{"formula": "Ir(0001) surface", "sg": "P6_3/mmc", "case": "11.1 Å film", "xc": "PET-MAD-S 1.6 (machine-learned potential)", "surface energy per unit area [J m-2]": 2.6}
{"formula": "Zr4VN4(101) surface", "sg": "I4/m", "case": "7.6 Å film", "xc": "PET-OMat-S (machine-learned potential)", "surface energy per unit area [J m-2]": 1.8}
{"formula": "Sc2SbS", "sg": "Pnma", "case": "(001) surface, 13.1 Å film", "xc": "GGA-PBEsol", "surface energy per unit area [J m-2]": 1.5}
{"formula": "Pb4AsI5(100) surface", "sg": "C2/m", "case": "9.6 Å film", "xc": "PET-MAD-S 1.6+D3(BJ) (machine-learned potential)", "surface energy per unit area [J m-2]": 0.2}